Simulation summary

With rMS-RPBEl, we obtain for orthorhombic LiVF4(010) surface (Cmmm, #65) (10.0 Å film) an electron affinity χ of 5.17 eV. Calculations on cubic Ra2YMoO6(110) surface (Fm-3m, #225) (11.9 Å film) with r2SCAN+rVV10 yield a density of states within about 0.2 eV of the Fermi energy of 0.548 states/eV per atom. Calculations on cubic Au7Zn (Fm-3m, #225) with LDA yield a density of states within about 0.4 eV of the Fermi energy of 0.317 states/eV per atom. Calculations on rhombohedral ZnCN2 (R-3m, #166) with PBEsol (remark: doubtful) yield a harmonic average of the effective mass of holes over crystal directions of 0.867 m_e. With LDA, we obtain for monoclinic Ti3Rh6FeCo2 (C2/m, #12) (remark: not the ground state) a magnetization M of 0.18 μ_B/atom. Calculations on Sr2Ca2In2N (I41/amd) with MACE-MPA-0 (machine-learned potential) yield an incompressibility of 39 GPa. Calculations on orthorhombic Sr3GeO(100) surface (Pnma, #62) (10.6 Å film) with HSE06 yield a surface energy σ of 0.59 J m-2. Calculations on Ga_Ge (site 1 of 3) in orthorhombic Sr2PdNi3Ge4 (C222, #21) (1 in 12) with r2SCAN yield a density of states within about 0.4 eV of the Fermi energy of 0.575 states/eV per atom. With PET-MAD-S 1.6 (machine-learned potential), we obtain for tetragonal Cd5SSe4(100) surface (I-4m2, #119) (8.5 Å film) a surface energy σ of 0.37 J m-2. Calculations on Sb_Te (4-fold site) in monoclinic K2Te5 (C2/m, #12) (1 in 20) with PBEsol0 (remark: doubtful) yield a calculated widest DOS gap near the Fermi level EF of 0.682 eV, a calculated HOMO-LUMO gap of 0.682 eV and a total magnetization of the cell of 1 μB. Calculations on tetragonal Zr2TaFe(110) surface (P4mm, #99) (6.6 Å film) with PBEsol yield a calculated band-gap energy of 0.00 eV. With LDA, we obtain for a free-standing 2D crystal of orthorhombic WMoSeTe3 (Pmn2_1, #31) (1 layer) (remark: doubtful) an ionization potential (IP) of 5.30 eV. Calculations on monoclinic MgSn5Te6 (C2/m, #12) with vdW-DF3-opt1 yield a calculated band-gap energy of 0.22 eV. With SevenNet-l3i5 (machine-learned potential), we obtain for orthorhombic Ni2GaGe2 (Pmmn, #59) (remark: without LO-TO splitting) a highest-frequency Γ mode without LO–TO splitting of 243 1/cm. With PBEsol, we obtain for Sn2HgO2Cl2 (C2/m) an average electron effective mass of 0.50 m_e. With r2SCAN-L, we obtain for S_N in orthorhombic Nb2CN (Cmc2_1, #36) (1 in 8) (remark: doubtful: it includes the strain energy of another functional's geometry) a substitution energy E_sub of 0.95 eV.